{"formula": "amorphous SiO2 capped with amorphous Al2O3", "case": "Al atom (bonded to 3 O at 1.77 to 1.78 Å and 1 Si at 2.39 Å; 1.6 Å from the defect's centre; 2.0 Å into the amorphous Al2O3 from the interface) at an O vacancy (charge 0; 0.6 Å into the amorphous Al2O3 from the interface) in a stack", "xc": "HSE06 ΔSCF", "remark": "atoms' shifts narrowly missed their lab check; one small model of the interface; the frozen core made Al's shifts 12% off in test molecules", "E_B(Al 2p, with defect) − E_B(Al 2p, same atom without defect) [eV]": -0.29}
{"formula": "wurtzite AlN", "sg": "P6_3mc, #186", "case": "complex formed by an O-for-N substitution and a Si-for-Al substitution, charge 0, atom: Al with 1 O at 1.81 Å and 3 N at 1.89 to 1.91 Å, 1.8 Å from the defect", "xc": "r2SCAN ΔSCF", "remark": "such values missed their lab check, which had only other elements", "E_B(Al 2p) − E_B(Al 2p, perfect crystal) [eV]": 0.19, "Al 2p BE shift due to initial-state effects, relative to the perfect lattice [eV]": 0.22, "final-state contribution to the Al 2p core-level shift relative to the perfect crystal [eV]": -0.03}
{"formula": "α-Al2O3", "sg": "R-3c, #167", "case": "Cu-for-Al substitution, charge -2, atom: Al with 6 O at 1.86 to 1.96 Å, 3.0 Å from the defect", "xc": "PBEsol ΔSCF on r2SCAN geometries", "remark": "such values missed their lab check, which had only other elements", "E_B(Al 2p) − E_B(Al 2p, perfect crystal) [eV]": -1.24}
{"formula": "amorphous Al2O3 between TiN(001) electrodes with 5.2 more O per nm²", "case": "Al atom (bonded to 4 O at 1.73 to 1.79 Å; 5.0 Å into the amorphous Al2O3 from the electrode's outer plane) in a stack", "xc": "r2SCAN ΔSCF", "remark": "atoms' shifts narrowly missed their lab check; one small model of the interface; the stack has a lower, rebuilt form; the shift's zero is unsure by a few tenths of an eV; the frozen core made Al's shifts 12% off in test molecules", "Al 2p core-electron binding energy shift (ΔCEBE), zeroed at the mean for amorphous Al2O3 lying 3 to 5.5 Å from the metal [eV]": 0.61}
{"formula": "(0001) GaN capped with Al2SiO5", "case": "Al atom (bonded to 4 O at 1.70 to 1.82 Å; 3.0 Å into the amorphous Al2SiO5 from the interface at the Ga face (0001) of GaN) in a stack", "xc": "r2SCAN ΔSCF on HSE06 geometries", "remark": "atoms' shifts narrowly missed their lab check; one small model of the interface; the frozen core made Al's shifts 12% off in test molecules", "Al 2p CLS vs. mean BE inside a-Al2SiO5 [eV]": -1.18}
{"formula": "zinc-blende AlAs", "sg": "F-43m", "case": "Ge on Al's site, charge +1, atom: Al with 4 As at 2.45 to 2.49 Å, 4.0 Å from the defect", "xc": "PBEsol ΔSCF on r2SCAN geometries", "remark": "such values missed their lab check, which had only other elements", "E_B(Al 2p) − E_B(Al 2p, perfect crystal) [eV]": 0.31}
{"formula": "amorphous InGaZnO4 capped with amorphous Al2O3", "case": "Al atom (bonded to 3 O at 1.75 to 1.78 Å and 1 N at 1.83 Å; bonded to the added N; 0.5 Å into the amorphous Al2O3 from the interface) at an O vacancy with added N (charge 0; spin moment 1 μB; 0.6 Å into the amorphous InGaZnO4 from the interface) in a stack", "xc": "HSE06 ΔSCF", "remark": "atoms' shifts narrowly missed their lab check; one small model of the interface; the mean of any spin-split line; the frozen core made Al's shifts 12% off in test molecules", "E_B(Al 2p, with defect) − E_B(Al 2p, same atom without defect) [eV]": -0.19}
{"formula": "(0001) Al0.25Ga0.75N capped with Al2O3", "case": "Al atom (bonded to 3 O at 1.73 to 1.79 Å; 1.9 Å from the defect's centre; 4.6 Å into the amorphous Al2O3 from the interface at the Ga face (0001) of Al0.25Ga0.75N) at an O vacancy (charge +1; spin moment 1 μB; 4.8 Å into the amorphous Al2O3 from the interface at the Ga face (0001) of Al0.25Ga0.75N) in a stack", "xc": "r2SCAN ΔSCF on HSE06 geometries", "remark": "atoms' shifts narrowly missed their lab check; one small model of the interface; the glass has partly ordered; the mean of any spin-split line; atoms move off their sites; the frozen core made Al's shifts 12% off in test molecules", "E_B(Al 2p, with defect) − E_B(Al 2p, same atom without defect) [eV]": 0.07}